DFT results

Q: What does MACE-MPA-0 (machine-learned potential) give for rhombohedral Ti2NiAl3 [R-3m, No. 166]?
A: The shear modulus (Hill average) is 77.68 GPa, the Young's modulus (Hill average) is 194.2 GPa, the elastic constant C11 is 228.6 GPa, the elastic constant C12 is 68.77 GPa, the elastic constant C13 is 82.34 GPa and the elastic constant C33 is 244.8 GPa.